With PET-OMat-S+D3(BJ) (machine-learned potential), we obtain for a neutral Sn antisite on the S site (site 9 of 9) in S9 Se1 Sn4 Ti1 (space group P1) (vs. pure elements, 30 atoms/cell) a defect formation enthalpy ΔH$_{f}$ of 1.71 eV.
With PET-OMat-S (machine-learned potential), we obtain for a neutral vacancy on the Nb sublattice (site 1 of 2) in Al1 Nb2 Ru6 Ti3 (space group Pmm2) (vs. pure elements, 24 atoms/cell) a defect formation enthalpy ΔH$_{f}$ of 2.27 eV.
Calculations on a neutral vacancy on the Sn sublattice (site 2 of 2) in Ga1 Mg4 Sn3 (space group P4/mmm) (vs. pure elements, 32 atoms/cell) with PET-MAD-S 1.6 (machine-learned potential) yield a defect formation enthalpy ΔH$_{f}$ of 0.46 eV.
Calculations on a neutral O interstitial in LaPO4 (space group P6222) (36-atom cell, from the pure elements) with DFT-LDA (remark: doubtful: it includes the strain energy of another functional's geometry) yield a defect formation enthalpy ΔH$_{f}$ of 1.43 eV.
With r2SCAN meta-GGA, we obtain for a neutral Ir antisite on the Ga site in Ga1 Ir1 Zr4 (space group P4/mcc) (vs. pure elements, 24 atoms/cell) a defect formation enthalpy ΔH$_{f}$ of -0.48 eV.
Calculations on a neutral vacancy on the Rh sublattice (site 1 of 3) in B6 Rh8 Sr3 (space group Fmmm) (vs. pure elements, 34 atoms/cell) with HSE06 hybrid DFT (remark: doubtful: it includes the strain energy of another functional's geometry) yield a defect formation enthalpy ΔH$_{f}$ of 3.93 eV.
With PET-OMat-S (machine-learned potential), we obtain for neutral interstitial N in Ge1 Nb2 (space group I4/mcm) (24-atom host supercell, Nb-rich regime) a defect formation enthalpy ΔH$_{f}$ of -0.75 eV.
With DFT-LDA, we obtain for a neutral vacancy on the Pb sublattice (site 5 of 5) in Cd1 Pb5 Se3 Te3 (space group Pmm2) (vs. pure elements, 24 atoms/cell) (remark: doubtful: it includes the strain energy of another functional's geometry) a defect formation enthalpy ΔH$_{f}$ of 1.94 eV.
Calculations on a neutral vacancy on the Al sublattice in Al2 Cu1 Se4 (space group P-42m) (vs. pure elements, 28 atoms/cell) with AM05 (remark: doubtful: it includes the strain energy of another functional's geometry) yield a defect formation enthalpy ΔH$_{f}$ of 2.93 eV.
With GGA-PBEsol, we obtain for a neutral F interstitial in Sr2Zr2Sb2OF2 (space group I4/mmm) (36-atom cell, from the pure elements) a defect formation enthalpy ΔH$_{f}$ of -3.17 eV.
Calculations on a neutral vacancy on the Ac sublattice in Ac1 Na2 S4 Y1 (space group P2/m) (vs. pure elements, 32 atoms/cell) with r2SCAN meta-GGA yield a defect formation enthalpy ΔH$_{f}$ of 10.30 eV.
Calculations on a neutral vacancy on the Te sublattice in P1 Te1 Y2 (space group R-3m) (vs. pure elements, 28 atoms/cell) with GGA-PBEsol yield a defect formation enthalpy ΔH$_{f}$ of 3.58 eV.
Calculations on a neutral vacancy on the In sublattice (site 1 of 3) in Al1 In1 P1 Sb1 (space group Pmm2) (vs. pure elements, 24 atoms/cell) with AM05 (remark: doubtful: it includes the strain energy of another functional's geometry) yield a defect formation enthalpy ΔH$_{f}$ of 1.30 eV.
With GGA-PBEsol, we obtain for a neutral vacancy on the Ru sublattice in Co2 Ru1 W1 (space group P4/mmm) (vs. pure elements, 32 atoms/cell) a defect formation enthalpy ΔH$_{f}$ of 2.38 eV.
Calculations on a neutral vacancy on the Hf sublattice in Hf1 Mg1 Sc2 (space group R-3m) (vs. pure elements, 36 atoms/cell) with PET-MAD-S 1.6 (machine-learned potential) yield a defect formation enthalpy ΔH$_{f}$ of 2.17 eV.
Calculations on a neutral Pt-on-Cu antisite in PtCu2Al (space group P4/mmm) (32-atom cell, from the pure elements) with GGA-PBEsol yield a defect formation enthalpy ΔH$_{f}$ of -0.85 eV.